Computed values

Crystal	Case	Functional	Remark	Defect transition level (0/-2) above E_V of In0.5Ga0.5As [eV]
normal As–As bond plus 2 extra F atoms near the interface of Al2O3 with As-terminated In0.5Ga0.5As(001)	1.2 Å beneath the top (001) surface of In0.5Ga0.5As, As-terminated, in contact with Al2O3, interface 1	TASK	one site in one model; the passivant doesn't stay bonded at the defect; the defect moves or rebonds away from this site; includes a wider rearrangement of the stack; the same calculation in HSE06 missed its lab check	0.40